- gaseous CrS, name: chromium monosulfide: binary-encounter-Bethe (BEB) theory on Hartree-Fock orbitals with an ωB97M-V threshold (remark: not checked against measurements; its ionization threshold is unsure; Hartree-Fock's electronic state may differ from DFT's; spin-contaminated) electron-impact TICS at 50 eV 7.64 Å², electron-impact TICS at 70 eV 7.71 Å², electron-impact TICS at 100 eV 7.32 Å², electron-impact TICS at 200 eV 5.73 Å², electron-impact TICS at 500 eV 3.40 Å², electron-impact TICS at 1000 eV 2.08 Å²
- gaseous La(NH2)2, name: diamidolanthanum: binary-encounter-Bethe (BEB) theory on Hartree-Fock orbitals with an ωB97M-V threshold (remark: not checked against measurements; Hartree-Fock's electronic state may differ from DFT's) electron-impact TICS at 50 eV 11.9 Å², electron-impact TICS at 70 eV 12.0 Å², electron-impact TICS at 100 eV 11.3 Å², electron-impact TICS at 200 eV 8.61 Å², electron-impact TICS at 500 eV 4.94 Å², electron-impact TICS at 1000 eV 2.97 Å²
- gaseous InH(NEtMe), name: (ethylmethylamido)hydridoindium: binary-encounter-Bethe (BEB) theory on Hartree-Fock orbitals with an ωB97M-V threshold (remark: not checked against measurements) electron-impact TICS at 50 eV 14.2 Å², electron-impact TICS at 70 eV 15.0 Å², electron-impact TICS at 100 eV 14.6 Å², electron-impact TICS at 200 eV 11.8 Å², electron-impact TICS at 500 eV 7.03 Å², electron-impact TICS at 1000 eV 4.31 Å²
- gaseous RuCp(CO)2, name: dicarbonyl(cyclopentadienyl)ruthenium: binary-encounter-Bethe (BEB) theory on Hartree-Fock orbitals with an ωB97M-V threshold (remark: not checked against measurements; Hartree-Fock's electronic state may differ from DFT's) electron-impact TICS at 50 eV 18.5 Å², electron-impact TICS at 70 eV 20.1 Å², electron-impact TICS at 100 eV 20.0 Å², electron-impact TICS at 200 eV 16.5 Å², electron-impact TICS at 500 eV 10.0 Å², electron-impact TICS at 1000 eV 6.16 Å²
- gaseous MoCpH(CO)3, name: tricarbonyl(cyclopentadienyl)hydridomolybdenum: binary-encounter-Bethe (BEB) theory on Hartree-Fock orbitals with an ωB97M-V threshold (remark: not checked against measurements; Hartree-Fock's electronic state may differ from DFT's) electron-impact TICS at 50 eV 21.0 Å², electron-impact TICS at 70 eV 22.9 Å², electron-impact TICS at 100 eV 22.8 Å², electron-impact TICS at 200 eV 18.7 Å², electron-impact TICS at 500 eV 11.3 Å², electron-impact TICS at 1000 eV 6.96 Å²
- gaseous Cr(PF3), name: (trifluorophosphine)chromium: binary-encounter-Bethe (BEB) theory on Hartree-Fock orbitals with an ωB97M-V threshold (remark: not checked against measurements; Hartree-Fock's electronic state may differ from DFT's) electron-impact TICS at 50 eV 8.30 Å², electron-impact TICS at 70 eV 9.04 Å², electron-impact TICS at 100 eV 9.21 Å², electron-impact TICS at 200 eV 8.07 Å², electron-impact TICS at 500 eV 5.23 Å², electron-impact TICS at 1000 eV 3.32 Å²
- gaseous AlCl(NMe3), name: chloro(trimethylamine)aluminium: binary-encounter-Bethe (BEB) theory on Hartree-Fock orbitals with an ωB97M-V threshold (remark: not checked against measurements) electron-impact TICS at 50 eV 16.4 Å², electron-impact TICS at 70 eV 16.9 Å², electron-impact TICS at 100 eV 16.1 Å², electron-impact TICS at 200 eV 12.4 Å², electron-impact TICS at 500 eV 7.15 Å², electron-impact TICS at 1000 eV 4.30 Å²
- gaseous HfF2(NH3), name: amminedifluorohafnium: binary-encounter-Bethe (BEB) theory on Hartree-Fock orbitals with an ωB97M-V threshold (remark: not checked against measurements; Hartree-Fock's electronic state may differ from DFT's; the spin-orbit correction may lower a closed shell slightly too much) electron-impact TICS at 50 eV 9.09 Å², electron-impact TICS at 70 eV 9.61 Å², electron-impact TICS at 100 eV 9.49 Å², electron-impact TICS at 200 eV 7.85 Å², electron-impact TICS at 500 eV 4.83 Å², electron-impact TICS at 1000 eV 3.00 Å²
- gaseous Mo(CO)3(NH3), name: amminetricarbonylmolybdenum: binary-encounter-Bethe (BEB) theory on Hartree-Fock orbitals with an ωB97M-V threshold (remark: not checked against measurements; Hartree-Fock's electronic state may differ from DFT's) electron-impact TICS at 50 eV 16.2 Å², electron-impact TICS at 70 eV 17.5 Å², electron-impact TICS at 100 eV 17.4 Å², electron-impact TICS at 200 eV 14.3 Å², electron-impact TICS at 500 eV 8.71 Å², electron-impact TICS at 1000 eV 5.36 Å²
- gaseous GaMe(OH), name: hydroxo(methyl)gallium: binary-encounter-Bethe (BEB) theory on Hartree-Fock orbitals with an ωB97M-V threshold (remark: not checked against measurements) electron-impact TICS at 50 eV 7.27 Å², electron-impact TICS at 70 eV 7.79 Å², electron-impact TICS at 100 eV 7.70 Å², electron-impact TICS at 200 eV 6.37 Å², electron-impact TICS at 500 eV 3.99 Å², electron-impact TICS at 1000 eV 2.52 Å²
- gaseous SiH2(SMe2), name: (dimethyl sulfide)dihydridosilicon: binary-encounter-Bethe (BEB) theory on Hartree-Fock orbitals with an ωB97M-V threshold (remark: not checked against measurements) electron-impact TICS at 50 eV 13.8 Å², electron-impact TICS at 70 eV 13.9 Å², electron-impact TICS at 100 eV 13.1 Å², electron-impact TICS at 200 eV 9.83 Å², electron-impact TICS at 500 eV 5.54 Å², electron-impact TICS at 1000 eV 3.30 Å²
- gaseous ZrEtCl, name: chloro(ethyl)zirconium: binary-encounter-Bethe (BEB) theory on Hartree-Fock orbitals with an ωB97M-V threshold (remark: not checked against measurements; Hartree-Fock's electronic state may differ from DFT's; a ground state's spin is unsure) electron-impact TICS at 50 eV 13.8 Å², electron-impact TICS at 70 eV 14.1 Å², electron-impact TICS at 100 eV 13.5 Å², electron-impact TICS at 200 eV 10.4 Å², electron-impact TICS at 500 eV 5.96 Å², electron-impact TICS at 1000 eV 3.58 Å²
- gaseous Hf(NMe2)3(OMe), name: tris(dimethylamido)(methoxo)hafnium: binary-encounter-Bethe (BEB) theory on Hartree-Fock orbitals with an ωB97M-V threshold (remark: not checked against measurements; Hartree-Fock's electronic state may differ from DFT's) electron-impact TICS at 50 eV 29.4 Å², electron-impact TICS at 70 eV 31.5 Å², electron-impact TICS at 100 eV 31.0 Å², electron-impact TICS at 200 eV 24.9 Å², electron-impact TICS at 500 eV 14.8 Å², electron-impact TICS at 1000 eV 8.98 Å²
- gaseous ZnCl(iPr-amd), name: chloro(N,N'-diisopropylacetamidinato)zinc: binary-encounter-Bethe (BEB) theory on Hartree-Fock orbitals with an ωB97M-V threshold (remark: not checked against measurements) electron-impact TICS at 50 eV 26.8 Å², electron-impact TICS at 70 eV 28.9 Å², electron-impact TICS at 100 eV 28.5 Å², electron-impact TICS at 200 eV 23.1 Å², electron-impact TICS at 500 eV 14.0 Å², electron-impact TICS at 1000 eV 8.60 Å²
- gaseous AlEt, name: ethylaluminium: binary-encounter-Bethe (BEB) theory on Hartree-Fock orbitals with an ωB97M-V threshold (remark: not checked against measurements) electron-impact TICS at 50 eV 9.69 Å², electron-impact TICS at 70 eV 9.69 Å², electron-impact TICS at 100 eV 9.00 Å², electron-impact TICS at 200 eV 6.71 Å², electron-impact TICS at 500 eV 3.76 Å², electron-impact TICS at 1000 eV 2.23 Å²
- gaseous ZrCpBr, name: bromo(cyclopentadienyl)zirconium: binary-encounter-Bethe (BEB) theory on Hartree-Fock orbitals with an ωB97M-V threshold (remark: not checked against measurements; Hartree-Fock's electronic state may differ from DFT's) electron-impact TICS at 50 eV 19.2 Å², electron-impact TICS at 70 eV 19.8 Å², electron-impact TICS at 100 eV 18.8 Å², electron-impact TICS at 200 eV 14.5 Å², electron-impact TICS at 500 eV 8.36 Å², electron-impact TICS at 1000 eV 5.03 Å²
- gaseous P(NMe2)2, name: bis(dimethylamido)phosphorus: binary-encounter-Bethe (BEB) theory on Hartree-Fock orbitals with an ωB97M-V threshold (remark: not checked against measurements) electron-impact TICS at 50 eV 18.0 Å², electron-impact TICS at 70 eV 19.0 Å², electron-impact TICS at 100 eV 18.4 Å², electron-impact TICS at 200 eV 14.5 Å², electron-impact TICS at 500 eV 8.46 Å², electron-impact TICS at 1000 eV 5.11 Å²
- gaseous CaI, name: calcium monoiodide: binary-encounter-Bethe (BEB) theory on Hartree-Fock orbitals with an ωB97M-V threshold (remark: not checked against measurements) electron-impact TICS at 50 eV 11.0 Å², electron-impact TICS at 70 eV 10.1 Å², electron-impact TICS at 100 eV 8.82 Å², electron-impact TICS at 200 eV 6.01 Å², electron-impact TICS at 500 eV 3.15 Å², electron-impact TICS at 1000 eV 1.82 Å²
- gaseous ZrClBr, name: bromochlorozirconium: binary-encounter-Bethe (BEB) theory on Hartree-Fock orbitals with an ωB97M-V threshold (remark: not checked against measurements; its ionization threshold is unsure; Hartree-Fock's electronic state may differ from DFT's) electron-impact TICS at 50 eV 11.8 Å², electron-impact TICS at 70 eV 12.0 Å², electron-impact TICS at 100 eV 11.3 Å², electron-impact TICS at 200 eV 8.53 Å², electron-impact TICS at 500 eV 4.84 Å², electron-impact TICS at 1000 eV 2.90 Å²
- gaseous ZrF2(OH), name: difluoro(hydroxo)zirconium: binary-encounter-Bethe (BEB) theory on Hartree-Fock orbitals with an ωB97M-V threshold (remark: not checked against measurements; Hartree-Fock's electronic state may differ from DFT's) electron-impact TICS at 50 eV 6.36 Å², electron-impact TICS at 70 eV 7.23 Å², electron-impact TICS at 100 eV 7.54 Å², electron-impact TICS at 200 eV 6.66 Å², electron-impact TICS at 500 eV 4.28 Å², electron-impact TICS at 1000 eV 2.70 Å²
- gaseous Ta(NtBu)(NMe2)2, name: (tert-butylimido)bis(dimethylamido)tantalum: binary-encounter-Bethe (BEB) theory on Hartree-Fock orbitals with an ωB97M-V threshold (remark: not checked against measurements; Hartree-Fock's electronic state may differ from DFT's) electron-impact TICS at 50 eV 31.1 Å², electron-impact TICS at 70 eV 33.0 Å², electron-impact TICS at 100 eV 32.2 Å², electron-impact TICS at 200 eV 25.6 Å², electron-impact TICS at 500 eV 15.0 Å², electron-impact TICS at 1000 eV 9.10 Å²
- gaseous Si(OSiH3), name: (siloxo)silicon: binary-encounter-Bethe (BEB) theory on Hartree-Fock orbitals with an ωB97M-V threshold (remark: not checked against measurements) electron-impact TICS at 50 eV 8.92 Å², electron-impact TICS at 70 eV 9.04 Å², electron-impact TICS at 100 eV 8.51 Å², electron-impact TICS at 200 eV 6.46 Å², electron-impact TICS at 500 eV 3.67 Å², electron-impact TICS at 1000 eV 2.20 Å²
- gaseous Ga(NH3), name: amminegallium: binary-encounter-Bethe (BEB) theory on Hartree-Fock orbitals with an ωB97M-V threshold (remark: not checked against measurements) electron-impact TICS at 50 eV 8.04 Å², electron-impact TICS at 70 eV 7.89 Å², electron-impact TICS at 100 eV 7.30 Å², electron-impact TICS at 200 eV 5.60 Å², electron-impact TICS at 500 eV 3.36 Å², electron-impact TICS at 1000 eV 2.10 Å²
- gaseous Hf(OiPr)2, name: diisopropoxohafnium: binary-encounter-Bethe (BEB) theory on Hartree-Fock orbitals with an ωB97M-V threshold (remark: not checked against measurements; Hartree-Fock's electronic state may differ from DFT's) electron-impact TICS at 50 eV 22.1 Å², electron-impact TICS at 70 eV 23.4 Å², electron-impact TICS at 100 eV 22.9 Å², electron-impact TICS at 200 eV 18.3 Å², electron-impact TICS at 500 eV 10.8 Å², electron-impact TICS at 1000 eV 6.58 Å²
- gaseous Hf(MeCp)2Me, name: methylbis(methylcyclopentadienyl)hafnium: binary-encounter-Bethe (BEB) theory on Hartree-Fock orbitals with an ωB97M-V threshold (remark: not checked against measurements; Hartree-Fock's electronic state may differ from DFT's) electron-impact TICS at 50 eV 33.4 Å², electron-impact TICS at 70 eV 35.0 Å², electron-impact TICS at 100 eV 33.8 Å², electron-impact TICS at 200 eV 26.5 Å², electron-impact TICS at 500 eV 15.4 Å², electron-impact TICS at 1000 eV 9.31 Å²
- gaseous Ta(NtBu)(NEt2)3, name: (tert-butylimido)tris(diethylamido)tantalum (TBTDET): binary-encounter-Bethe (BEB) theory on Hartree-Fock orbitals with an ωB97M-V threshold (remark: not checked against measurements; Hartree-Fock's electronic state may differ from DFT's) electron-impact TICS at 50 eV 51.7 Å², electron-impact TICS at 70 eV 55.2 Å², electron-impact TICS at 100 eV 54.0 Å², electron-impact TICS at 200 eV 43.1 Å², electron-impact TICS at 500 eV 25.3 Å², electron-impact TICS at 1000 eV 15.4 Å²
- gaseous ZrCl2I, name: dichloroiodozirconium: binary-encounter-Bethe (BEB) theory on Hartree-Fock orbitals with an ωB97M-V threshold (remark: not checked against measurements; Hartree-Fock's electronic state may differ from DFT's) electron-impact TICS at 50 eV 14.8 Å², electron-impact TICS at 70 eV 15.1 Å², electron-impact TICS at 100 eV 14.3 Å², electron-impact TICS at 200 eV 10.8 Å², electron-impact TICS at 500 eV 6.14 Å², electron-impact TICS at 1000 eV 3.67 Å²
- gaseous Sb(OEt)2, name: diethoxoantimony: binary-encounter-Bethe (BEB) theory on Hartree-Fock orbitals with an ωB97M-V threshold (remark: not checked against measurements) electron-impact TICS at 50 eV 16.3 Å², electron-impact TICS at 70 eV 17.5 Å², electron-impact TICS at 100 eV 17.1 Å², electron-impact TICS at 200 eV 13.8 Å², electron-impact TICS at 500 eV 8.14 Å², electron-impact TICS at 1000 eV 4.95 Å²
- gaseous OsMe3, name: trimethylosmium: binary-encounter-Bethe (BEB) theory on Hartree-Fock orbitals with an ωB97M-V threshold (remark: not checked against measurements; Hartree-Fock's electronic state may differ from DFT's) electron-impact TICS at 50 eV 15.4 Å², electron-impact TICS at 70 eV 16.1 Å², electron-impact TICS at 100 eV 15.5 Å², electron-impact TICS at 200 eV 12.2 Å², electron-impact TICS at 500 eV 7.09 Å², electron-impact TICS at 1000 eV 4.28 Å²
- gaseous Hf(EtCp), name: (ethylcyclopentadienyl)hafnium: binary-encounter-Bethe (BEB) theory on Hartree-Fock orbitals with an ωB97M-V threshold (remark: not checked against measurements; its ionization threshold is unsure; Hartree-Fock's electronic state may differ from DFT's) electron-impact TICS at 50 eV 21.2 Å², electron-impact TICS at 70 eV 21.7 Å², electron-impact TICS at 100 eV 20.6 Å², electron-impact TICS at 200 eV 15.9 Å², electron-impact TICS at 500 eV 9.20 Å², electron-impact TICS at 1000 eV 5.55 Å²
- gaseous Ir(thd)(CO), name: carbonyl(2,2,6,6-tetramethyl-3,5-heptanedionato)iridium: binary-encounter-Bethe (BEB) theory on Hartree-Fock orbitals with an ωB97M-V threshold (remark: not checked against measurements; Hartree-Fock's electronic state may differ from DFT's) electron-impact TICS at 50 eV 34.2 Å², electron-impact TICS at 70 eV 36.9 Å², electron-impact TICS at 100 eV 36.6 Å², electron-impact TICS at 200 eV 29.8 Å², electron-impact TICS at 500 eV 17.9 Å², electron-impact TICS at 1000 eV 10.9 Å²
- gaseous Rh(allyl)2, name: bis(allyl)rhodium: binary-encounter-Bethe (BEB) theory on Hartree-Fock orbitals with an ωB97M-V threshold (remark: not checked against measurements; its ionization threshold is unsure; Hartree-Fock's electronic state may differ from DFT's) electron-impact TICS at 50 eV 19.0 Å², electron-impact TICS at 70 eV 20.1 Å², electron-impact TICS at 100 eV 19.7 Å², electron-impact TICS at 200 eV 15.8 Å², electron-impact TICS at 500 eV 9.35 Å², electron-impact TICS at 1000 eV 5.69 Å²